First-principles data

Calculations on Ge₇Se₈ in Amm2 with an independent-particle absorption spectrum (r2SCAN, shifted to HSE06's gap) yield a computed blueshift of the optical absorption onset from the electronic band gap of 0.35 eV, a Δn at 589 nm of 1.380 and a refractive index at 589 nm of 2.82.

With an independent-particle absorption spectrum (r2SCAN, shifted to HSE06's gap), we obtain for CaGeO3 in I41/a a computed blueshift of the optical absorption onset from the electronic band gap of 0.31 eV, a Δn at 589 nm of 0.001 and a refractive index at 589 nm of 1.82.

Calculations on Cs₂RbHf₃Ge₃SbO₁₆ in Cm (gap: HSE06, wavelength: 589, thickness: 500) with an independent-particle absorption spectrum (r2SCAN, shifted to HSE06's gap) yield a computed blueshift of the optical absorption onset from the electronic band gap of 0.07 eV, a refractive index at 589 nm of 1.64 and a Δn at 589 nm of 0.009.

Calculations on germanium monosulfide in Cmcm with an independent-particle absorption spectrum (r2SCAN+D4, shifted to HSE06's gap) yield a computed blueshift of the optical absorption onset from the electronic band gap of 0.11 eV and a Δn at 589 nm of 0.912.